DFT results

compound & case & functional & remark & result \\
\hline
Ge(100)-(2×1), with one OH and one H on each dimer, and every OH on the same side of the row & F atom (in F5W; bonded to W) of the adsorbed product of the step O-H* + WF6 → O-WF5* + HF, coverage 0.78 per nm² & HSE06 ΔSCF on r2SCAN+rVV10 geometries & not checked against measurements; the product may have lower forms; less sure, as electrons probably drifted into a level that the hole pulls down & F 1s binding energy shift relative to F bonded to W in gas-phase WF₆ -3.83 eV \\
Si(100)-(2×1), with one H on each dimer atom & F atom (bonded to Si of the surface; one of 2 alike) of reacted SF4 (split into F2S (on Si) and 2 × F (on Si)), coverage 0.85 per nm² & PBEsol ΔSCF on r2SCAN+rVV10 geometries & not checked against measurements; other products may be lower & ΔBE F 1s vs. gaseous SF₄ reference averaged over 4 F atoms bonded to S -3.70 eV \\
beta-gallium oxide & complex of a F substitutional on O and a Li substitutional on Ga, charge -1, on the O site with 3 Ga at 1.84 to 1.94 Å and the Ga site with 4 O at 1.84 to 1.87 Å, atom: F with 1 Li at 1.98 Å, 2 Ga at 2.01 Å and 1 O at 2.56 Å, part of the defect & PBEsol ΔSCF on r2SCAN geometries & such values missed their lab check, which had only other elements & F 1s binding energy minus that of fluorine substituting for oxygen in charge state +1 -1.31 eV \\
Si₀.₅Ge₀.₅(100) with all dimers as OH–Si–Ge–H, alternating in orientation along the row & F atom (in F6Mo; bonded to Mo, and to Si of the surface) of reacted MoF6 (split into F5Mo (on Ge) and F (on Si)), surface concentration Γ = 0.82 nm⁻² & PBEsol ΔSCF on r2SCAN+rVV10 geometries & not checked against measurements; one random arrangement of the alloy; other products may be lower & F 1s binding energy shift relative to F bonded to Mo in gas-phase MoF₆ -2.69 eV \\